Simulation summary

HgPd2Te3 [#164] by GGA-PBEsol => net spin moment 0.00 Bohr magnetons per atom
distorted infinite-layer CaFeO2, start: r²SCAN by DFT (r2SCAN) => energy gap Eg of the r²SCAN calculation used as input to G₀W₀ 1.08 eV
Cu4Au5 (100) [#139] by r²SCAN => surface energy σ 1.20 J m⁻²
HfZn [Pm-3m] by Meep, on r2SCAN => WGP extinction ratio at 365 nm 26.5 dB, wire-grid transmittance T at λ = 365 nm 66 %
Ba6BiP3 [#31] by r2SCAN+rVV10 => compression modulus 29 GPa
Sr4Ti3O10 [I4/mmm] by HSE06 => theoretical minimum direct band gap 3.71 eV
Ba3Sr5MnTi7O24 [#8] by r2SCAN+U => shear modulus of elasticity 92 GPa, elastic modulus 227 GPa
CoPt2Al4 [R-3m], wavelength: 633, thickness: 10 by GGA-PBEsol => average C_abs/V of a small sphere in water (λ = 400–700 nm) 19.0 μm² per μm³, average C_abs/V of a small sphere in water (λ = 700–1350 nm) 4.9 μm² per μm³, mean interband contribution to Im ε between 800 and 2500 nm 31.6
ZnIn2S4 (indium zinc sulfide) [#160] by phonons at Γ and the response to a field (r2SCAN+rVV10) => static relative permittivity supplied to AMSET 12.0, effective polar-mode energy Epo 32 meV
double perovskite lanthanum magnesium titanate by r²SCAN => theoretical Kane energy EP of the lowest direct interband transition 0.09 eV
K2CuTaSe4 [#70] by HSE06 => theoretical minimum direct band gap 2.97 eV
zinc-blende beryllium selenide by r²SCAN => theoretical density 4.23 g/cm³, energy relative to the most stable decomposition products -939 meV/atom, cohesive energy (E_coh) 4.11 eV atom⁻¹ [measured: density = 4.315 g/cm³ (sphalerite), cohesive energy = 725 kJ/mol (heats of formation)]